DFT results

corundum (Al2O3), hydrogen–yttrium defect pair (H(i)–Y(Al)), charge 0, spin 1/2, about C1 symmetry, nucleus: O with 4 Al at 1.85 to 1.98 Å and 1 H at 2.06 Å, 2.06 Å from the atom with the most spin by r2SCAN on HSE06 geometries (remark: this charge is never the stable one) => ¹⁷O NQCC 2.17 MHz, net spin within the atom's Voronoi cell 0.050 electrons
monoclinic Ga2O3, hydrogen–iron defect pair (H(i)–Fe(Ga)), charge 0, spin 2, on the Ga site with 6 O at a mean 2.00 Å, about C1 symmetry, nucleus: O with 2 Ga at 1.80 to 1.89 Å and 1 Fe at 2.06 Å, 2.06 Å from the atom with the most spin by r2SCAN on HSE06 geometries => ¹⁷O NQCC -4.23 MHz, net spin within the atom's Voronoi cell 0.055 electrons
monoclinic ZrO2 in No. 14, titanium–fluorine defect pair (Ti(Zr)–F(O)), charge 0, spin 1/2, on the O site with 3 Zr at a mean 2.09 Å, about C1 symmetry, nucleus: O with 1 Ti at 2.03 Å and 2 Zr at 2.05 to 2.11 Å, 2.03 Å from the atom with the most spin by r2SCAN on HSE06 geometries => ¹⁷O NQCC -1.15 MHz, net spin within the atom's Voronoi cell 0.014 electrons
monoclinic HfO2, sulfur–nitrogen defect pair (S(O)–N(O)), charge 0, spin 1/2, on the O site with 4 Hf at a mean 2.20 Å and the O site with 3 Hf at a mean 2.08 Å, about C1 symmetry, nucleus: O with 4 Hf at 2.14 to 2.30 Å, 5.36 Å from the atom with the most spin by PBEsol on HSE06 geometries (remark: this charge is never the stable one; the sign means little, as η is near 1) => ¹⁷O NQCC 0.88 MHz
4H-SiC in No. 186, titanium–oxygen defect pair (Ti(Si)–O(C)), 4H polytype, charge -1, spin 1/2, on the hexagonal site of C and the quasi-cubic site of Si, about Cs symmetry, nucleus: O with 2 Si at 1.68 Å and 1 Ti at 2.04 Å, part of the defect, 2.04 Å from the atom with the most spin by PBEsol on HSE06 geometries (remark: the sign means little, as η is near 1) => ¹⁷O NQCC 5.96 MHz
hexagonal La2O3, oxygen–zirconium defect pair (O(i)–Zr(La)), charge 0, spin 1/2, about Cs symmetry, nucleus: O with 1 Zr at 2.02 Å, 1 O at 2.12 Å and 2 La at 2.47 Å, part of the defect, 2.12 Å from the atom with the most spin by r2SCAN on HSE06 geometries (remark: this charge is never the stable one) => ¹⁷O NQCC -7.57 MHz, net spin within the atom's Voronoi cell 0.449 electrons
B1 MgO, vacancy–nitrogen defect pair (v(Mg)–N(O)), charge -1, spin 1, about C2v symmetry, nucleus: O with 6 Mg at 2.09 to 2.15 Å, 2.97 Å from the atom with the most spin, mean of 4 alike by r2SCAN on HSE06 geometries => ¹⁷O NQCC 0.49 MHz, net spin within the atom's Voronoi cell 0.029 electrons
wurtzite ZnO, sulfur–copper defect pair (S(O)–Cu(Zn)), charge 0, spin 1/2, about Cs symmetry, nucleus: O with 4 Zn at 1.96 to 1.98 Å, 5.33 Å from the atom with the most spin, mean of 2 alike by r2SCAN on HSE06 geometries => ¹⁷O NQCC 0.69 MHz, net spin within the atom's Voronoi cell 0.007 electrons
rutile TiO2, platinum at the titanium position (Pt(Ti)), charge +1, spin 1/2, about C1 symmetry, nucleus: O with 2 Ti at 1.94 to 2.02 Å and 1 Pt at 1.97 Å, 2.76 Å from the atom with the most spin by r2SCAN on HSE06 geometries => ¹⁷O NQCC -6.58 MHz, net spin within the atom's Voronoi cell 0.032 electrons
ordered Hf0.5Zr0.5O2 in No. 7, nitrogen–nitrogen defect pair (N(O)–N(O)), polar orthorhombic phase, Hf and Zr in alternate (001) planes, charge +3, spin 1/2, on the O site with 2 Hf and 1 Zr at a mean 2.11 Å and the O site with 2 Hf and 2 Zr at a mean 2.19 Å, about C1 symmetry, nucleus: O with 2 Zr at 1.97 to 2.15 Å and 1 Hf at 2.09 Å, 3.07 Å from the atom with the most spin by PBEsol on HSE06 geometries (remark: the sign means little, as η is near 1) => ¹⁷O NQCC 0.84 MHz
rutile GeO2 in No. 136, gallium–aluminum defect pair (Ga(Ge)–Al(Ge)), charge 0, spin 1, about Cs symmetry, nucleus: O with 2 Ge at 1.85 to 1.89 Å and 1 Al at 1.89 Å, 2.68 Å from the atom with the most spin, mean of 2 alike by r2SCAN on HSE06 geometries => ¹⁷O NQCC 5.58 MHz, net spin within the atom's Voronoi cell 0.051 electrons
cubic Y2O3, hydrogen–germanium defect pair (H(i)–Ge(Y)), charge -1, spin 1/2, on the Y site with 6 O at a mean 2.28 Å, about C1 symmetry, nucleus: O with 3 Y at 2.17 to 2.24 Å, 3.18 Å from the atom with the most spin by r2SCAN on HSE06 geometries (remark: this charge is never the stable one) => ¹⁷O NQCC 0.85 MHz, net spin within the atom's Voronoi cell 0.021 electrons
zircon-type ZrSiO4, vacancy–fluorine defect pair (v(Zr)–F(O)), charge 0, spin 1/2, about C1 symmetry, nucleus: O with 1 Si at 1.61 Å and 2 Zr at 2.14 to 2.28 Å, 2.71 Å from the atom with the most spin by r2SCAN on HSE06 geometries (remark: this charge is never the stable one; the sign means little, as η is near 1) => ¹⁷O NQCC -2.39 MHz
α-quartz SiO2 in No. 154, sulfur–aluminum defect pair (S(O)–Al(Si)), charge +2, spin 1/2, about C1 symmetry, nucleus: O with 1 Si at 1.61 Å and 1 Al at 1.68 Å, 2.82 Å from the atom with the most spin by r2SCAN on HSE06 geometries => ¹⁷O NQCC -3.82 MHz, net spin within the atom's Voronoi cell 0.041 electrons
zircon-type HfSiO4, titanium at the hafnium position (Ti(Hf)), charge -1, spin 1/2, about D2d symmetry, nucleus: O with 1 Si at 1.61 Å, 1 Ti at 2.12 Å and 1 Hf at 2.20 Å, 2.12 Å from the atom with the most spin, mean of 4 alike by r2SCAN on HSE06 geometries => ¹⁷O NQCC 2.82 MHz, net spin within the atom's Voronoi cell 0.018 electrons
tetragonal SrTiO3 in No. 140, magnesium–fluorine defect pair (Mg(Ti)–F(O)), charge 0, spin 1/2, on the O site with 4 Sr and 2 Ti at a mean 2.49 Å, about C1 symmetry, nucleus: O with 1 Ti at 2.02 Å, 1 Mg at 2.04 Å and 3 Sr at 2.72 to 2.83 Å, with the most spin by r2SCAN on HSE06 geometries (remark: this charge is never the stable one; some of the distortion may be the host's own) => ¹⁷O NQCC -10.1 MHz, net spin within the atom's Voronoi cell 0.574 electrons